Within r²SCAN ΔSCF, a Ga atom (neighbours O at 1.81, 1.87, 1.88 and 1.94 Å; nearest metal Ga at 2.89 Å; 2.6 Å from the defect) at an O vacancy (charge +2; the missing O was bonded to 2 In and 1 Ga; nearest metals Ga at 2.6 Å, In at 2.6 Å, In at 2.8 Å, In at 3.2 Å and In at 3.4 Å) in amorphous indium gallium oxide with an atomic In:Ga ratio of 2:1 (remark: not checked against measurements; a learned potential made the glass; includes a lasting rearrangement of the glass; without the cell's charged background, about 0.2 eV higher per unit of positive charge) is found to have a gallium 2p core-level binding energy minus its mean value in the film without defects of 0.36 eV. Within HSE06 ΔSCF on r²SCAN geometries, a Ga atom (neighbours O at 1.85, 1.92, 1.94 and 2.00 Å; H at 1.70 Å; nearest metal Ga at 2.90 Å; 1.7 Å from the defect) at interstitial H (charge -1; as H on metal; nearest metals Ga at 1.7 Å, Zn at 1.8 Å, Ga at 2.7 Å, Ga at 3.1 Å and In at 3.2 Å) in amorphous 2:3:1 indium-gallium-zinc oxide (remark: not checked against measurements; a learned potential made the glass; usually not the lowest form at this charge; without the cell's charged background, about 0.2 eV higher per unit of positive charge) is found to have a gallium 2p core-level binding energy minus its mean value in the film without defects of -0.11 eV. Within LAK ΔSCF on r²SCAN geometries, a Ga atom (with a share of the trapped electrons; neighbours O at 1.92, 2.01 and 2.02 Å; nearest metal Zn at 2.70 Å; 1.53 Å from the defect) at an O vacancy holding one H (charge -1; as H on metal; the missing O was bonded to 1 Ga and 2 Zn; nearest metals Ga at 1.5 Å, Zn at 1.5 Å, Zn at 1.9 Å, Zn at 3.1 Å and Zn at 3.2 Å) in amorphous gallium zinc oxide with an atomic Ga:Zn ratio of 1:5 (remark: not checked against measurements; a learned potential made the glass; it may ionize in a larger cell; metals trap two of the electrons, and in HSE06 such forms are almost never as stable as charge +1; without the cell's charged background, about 0.2 eV higher per unit of positive charge) is found to have a gallium 2p core-level binding energy minus its mean value in the film without defects of -0.69 eV. Within HSE06 ΔSCF on r²SCAN geometries, Al-site Ga neighboring Al-site Hf in alpha-Al2O3 (space group No. 167) (charge -1, atom: Ga with 3 O at 1.93 Å, part of the defect) (remark: such values missed their lab check, which had only other elements) is found to have a Ga 2p XPS chemical shift vs. Ga on the Al site (q = 0) of -2.21 eV.